First-principles data

We ran r2SCAN+rVV10 on one Li atom on free-standing monolayer 1H-MoS2 with O in place of both S atoms of one column (remark: this method missed its lab check) and found that its E_sheet + E_free atom − E_sheet+atom at the most stable site is 2.37 eV, its penetration transition-state energy vs. free atom is 3.04 eV, its energy change on moving one Li atom from the bulk to its most stable site is -0.75 eV, its energy relative to bulk Li at the transition state for passing through is 4.67 eV, its ΔE at the most stable site, relative to an adatom on the defect-free sheet is -0.47 eV and its energy change from an adatom on the pristine sheet to the transition state for crossing the sheet is 4.95 eV.
When a C atom (bonded to 3 H and In) of intact adsorbed InMe3 on bare, unpassivated (110) RuAl (adsorbed at an areal density of 1.00/nm²) is calculated with r2SCAN+rVV10 (remark: at best metastable, as a reacted form is lower), the d(C–H) is 1.09 Å, the d(C–In) is 2.18 Å and the height z (z = 0 at the top heavy atom of the adsorbate-free surface) is 3.5 Å.
We ran RPBE//r2SCAN+rVV10 on the reaction AlH3* → Al vacancy + AlH3(g) at a top Al atom (originally bonded to 5 F) on α-AlF3(01-12) at its fivefold site (1.92 nm² cell) (remark: not checked against measurements) and found that its desorption energy (E_des) of the etch product is 2.46 eV.
We ran RPBE ΔSCF on r2SCAN+rVV10 geometries on a C atom (in C2H5; bonded to 3 H and C) of reacted GaEt3 (split into C4H10Ga (on Al and Ni) and C2H5 (on Al and Ni)) on bare, unpassivated (110) NiAl (adsorbed at an areal density of 1.08/nm²) (remark: not checked against measurements; other products may be lower) and found that its ΔBE (C 1s, adsorbate-free surface WF added) vs. C bonded to 3 H and C in TEGa gas is -1.00 eV.
We ran ωB97M-V//r2SCAN+rVV10 on the reaction O-H* + TiCl4 → O-TiCl3* + HCl on methylated amorphous SiO2 (a model of SiOCH), with 2.8 Si-CH3 and 1.4 OH per nm² (1.45 nm² cell) (remark: not checked against measurements; one patch of a glass that a learned potential made; the slab may have a lower form) and found that its ΔE, separated reactants → adsorbed products is -0.61 eV, its overall reaction energy, separated reactants to separated products is -0.30 eV and its byproduct desorption energy, E_des is 0.31 eV.
We ran harmonic transition-state theory on RPBE//rev-vdW-DF2 on the reaction Rh(hfac)* + H* → Rh* + Hhfac* on Rh(211) (Hhfac: hexafluoroacetylacetone (enol), hfac: hexafluoroacetylacetonate) (remark: the saddle is only one stage's, and another may be higher; DFT didn't follow the whole path) and found that its log10 k_fwd (s⁻¹ per site, unit coverages) at 200 °C is 2.8, its log10 k_fwd (s⁻¹ per site, unit coverages) at 300 °C is 4.7, its log10 k_fwd (s⁻¹ per site, unit coverages) at 400 °C is 6.0 and its 300 °C reverse rate constant per site at unit coverages, log10(k/s⁻¹) is 8.0.
We ran DFT-r2SCAN on a free-standing (111) nanofilm (thickness 0.4 nm) of cubic zirconium nitride (ZrN) (Fm-3m, #225) (conduction along [1-21] at 300 K, 3 layers of atoms, each face ending in zirconium) (remark: not checked against measurements; magnetic here, unlike the bulk, perhaps spuriously) and found that its ballistic electrical conductance per unit width with a rigid -0.2 eV shift of the Fermi level is 4.91 G₀/nm, its ballistic electrical conductance per unit width with a rigid -0.1 eV shift of the Fermi level is 5.12 G₀/nm, its ballistic electrical conductance per unit width with a rigid +0.1 eV shift of the Fermi level is 5.82 G₀/nm and its ballistic electrical conductance per unit width with a rigid +0.2 eV shift of the Fermi level is 6.41 G₀/nm.
When SiCl3N(C(CH3)(NCH3))(CH3)* on CoSi2(111) (Si-terminated) is calculated with rev-vdW-DF2 (remark: a lower, chelated state may have been missed), the shortest N-Si distance (adsorbate N, surface Si) is 1.88 Å, the shortest N-Co distance (adsorbate N, surface Co) is 2.06 Å, the shortest C-Si distance (adsorbate C, surface Si) is 2.05 Å, the r_max(C–N), adsorbate-internal bonds is 1.51 Å, the internal C-C bond length of the adsorbate is 1.53 Å and the N-Si bond length of the adsorbed species is 1.72 Å.
When Li substituting for Zn in wurtzite ZnO (P63mc, #186) (charge -1, atom: O with 3 Zn at 1.92 to 1.93 Å and 1 Li at 1.98 Å, 2.0 Å from the defect) is calculated with PBEsol ΔSCF on r2SCAN geometries (remark: such values missed their lab check), the ΔBE(O 1s) vs. defect-free bulk is -0.94 eV.
When an O atom (bonded to 2 In and 1 Ga; to 3 In and 1 Ga without the defect; 3.57 Å from the defect) at an O vacancy (charge 0; the missing O was bonded to 1 In, 1 Ga and 1 Zn; nearest metals Zn at 1.3 Å, Ga at 2.0 Å, In at 2.4 Å, Ga at 3.2 Å and Ga at 3.5 Å) in amorphous InGaZnO4 (cooled at 270 K/ps) is calculated with DFT-r2SCAN (remark: such values missed their lab check; a learned potential made the glass), the ¹⁷O quadrupolar coupling constant C_Q is 4.71 MHz and the η (EFG) is 0.19.
When the Mn interstitial in t-ZrO2 is calculated with DFT-HSE06 (remark: a lower state may be missing; less sure for a partly filled d or f shell; the host's gap may be too narrow; this method missed its lab check), the (3+/2+) charge transition level above the VBM is 2.94 eV, the (3+/2+) charge transition level below the CBM is 2.80 eV, the (2+/+) charge transition level above the VBM is 4.19 eV, the (2+/+) charge transition level below the CBM is 1.55 eV, the (+/0) charge transition level above the VBM is 4.66 eV and the (+/0) charge transition level below the CBM is 1.08 eV.
When AlMe3 adsorbed on bare Si0.5Ge0.5(100), with buckled dimers (p(2×2)) (coverage 0.82 per nm², reacted: split into AlC2H6 (on Ge and Si) and CH3 (on Si), 1 Al-C bond opened) is calculated with r2SCAN+rVV10 (remark: one random arrangement of the alloy), the shortest adsorbate–surface Al–Si distance is 2.55 Å, the shortest adsorbate–surface Al–Ge distance is 2.40 Å and the shortest adsorbate–surface C–Si distance is 1.88 Å.
When the polar Pca2₁ phase of HfO2 with 18.8 cat.% Cr and compensating vacancies on 4.69% of O sites (fully relaxed (zero stress), one Hf26Cr6O61 SQS realization, single ferroelectric domain, Voigt axes 1 ∥ long lattice vector and 3 ∥ P counted from fluorite) is calculated with DFT (LDA) (remark: not checked against measurements), the elastic stiffness constant C11 is 307 GPa, the elastic stiffness constant C22 is 343 GPa, the elastic stiffness constant C33 is 340 GPa, the elastic stiffness constant C23 is 103 GPa, the elastic stiffness constant C13 is 96 GPa and the elastic stiffness constant C12 is 118 GPa.
When Mg substituting for Al next to an Al-site vacancy in sapphire (Al2O3) (charge -1, spin 1/2, about C1 symmetry, nucleus: O with 4 Al at 1.85 to 2.08 Å, 2.28 Å from the atom with the most spin) is calculated with DFT-HSE06 (remark: the ground state is unsure), the p-orbital spin population in the atom's PAW sphere is 0.123 electrons.
We ran r2SCAN+rVV10 on the band of the antisymmetric N-H stretch of weakly hydrogen-bonded NH2 bonded to Al (6 modes per cell) on AlN(0001) with three NH2 and one NH3 per four surface Al atoms (one adsorbate on each) (cell area 1.0 nm²) (remark: the slab has an unscreened polarization field) and found that its avg. bond length (stretching bonds) is 1.011 Å, its Cartesian interatomic force constant along the bond is 41.4 eV/Å² and its H-bond length d(H···N) is 2.35 Å.
We ran RPBE ΔSCF on r2SCAN+rVV10 geometries on a C atom (bonded to 3 H and O; C-O 1.40 Å; one of 2 alike) of intact adsorbed Hf(OMe)4 on Mo(110), with half a layer of O in threefold hollows (2×1) (coverage 0.89 per nm²) (remark: not checked against measurements; the hole is probably overscreened in this small cell) and found that its core-level C 1s binding-energy shift (relative to C bonded to 3 H and O in gaseous Hf(OMe)4, after adding the adsorbate-free surface's work function) is -0.43 eV.
When the reaction MoCl5 → MoCl4* + Cl* at a full inhibitor layer of (dimethylamino)trimethylsilane (bound by SiMe3(NMe2) + H* → SiC3H9* + C2H7N; 2.5 per nm²), less one molecule per cell, on disordered RuO2 layer on Ru(0001), with 3.8 OH per nm² (a model of ruthenium's native oxide) (1.57 nm² cell, gas at 10 Pa) is calculated with transition-state theory on rev-vdW-DF2//r2SCAN+rVV10 (remark: not checked against measurements; its electronic state is in doubt; one patch of a glass that a learned potential made; the product can fall back, so it assumes a further step that takes 1 s; with estimated vibrations), the lg(r_net / s⁻¹) per site, competing pathways excluded, T = 250 °C is -3.2, the lg(r_net / s⁻¹) per site, competing pathways excluded, T = 400 °C is -5.6 and the lg(r_net / s⁻¹) per site, competing pathways excluded, T = 550 °C is -7.2.
We ran RPBE//rev-vdW-DF2 on the reaction CH3CHNHCH3* → CH3CNHCH3* + H* on Ni/Si-terminated NiSi(111) (remark: the barrier may be too low, as DFT didn't follow the whole path) and found that its energy barrier for the surface reaction from the adsorbed initial state is 1.06 eV.
When the etch step HCl(g) → Cl (on 1 W) + H (on 1 O) (HCl splitting its H-Cl bond, starting over W and O) on pristine monoclinic WO3(001) (1.08 nm² surface cell) is calculated with ωB97M-V//r2SCAN+rVV10 (remark: not checked against measurements), the adsorption energy of the reactant in the initial state, negative when bound is -0.53 eV and the ΔE_rxn (separated reactants → product) is -0.44 eV.
We ran r2SCAN-D4//ωB97X-D3(BJ) on the gas-phase ion-pair formation e⁻ + SnMe3(acac) → SnMe3⁺ + acac⁻ + e⁻ (acac: acetylacetonato) (remark: not checked against measurements) and found that its thermodynamic threshold energy at 0 K is 6.85 eV.
We ran ωB97X-D3(BJ) on gaseous V(SiH3)Cl3 (name: trichloro(silyl)vanadium) and found that its largest chlorine–vanadium–silicon bond angle is 95 deg.
When the elementary step SiFN(CH3)2* → N(CH3)2* + SiF* on Si-terminated IrSi(011) (b < a < c setting) is calculated with rev-vdW-DF2 (remark: this method missed its lab check), the energy barrier for the surface reaction from the adsorbed initial state is 0.80 eV.
We ran HSE06 ΔSCF on r2SCAN+rVV10 geometries on an I atom (bonded to Si) of intact adsorbed SiH2I2 on bare (100)-oriented silicon surface with asymmetric dimers in a primitive (2×2) pattern (adsorbed at an areal density of 0.85/nm²) (remark: not checked against measurements; at best metastable, as a reacted form is lower) and found that its I 3d5/2 BE shift (reference: I attached to Si in SiH2I2 vapor) is -1.01 eV.
When HfCl4 adsorbed on a full inhibitor layer of acetylacetone (enol) (bound by Hacac + OH* → C5H7O2* + H2O; 2.0 per nm²) on amorphous TiO2 with 4.1×10¹⁴ OH/cm² (1.46 nm² supercell, gas pressure 10 Pa) is calculated with transition-state theory on rev-vdW-DF2//r2SCAN+rVV10 (remark: not checked against measurements; one patch of a glass that a learned potential made; with estimated vibrations), the log10 of the equilibrium fractional coverage by the intact molecule at 250 °C, ignoring reactions is -0.1.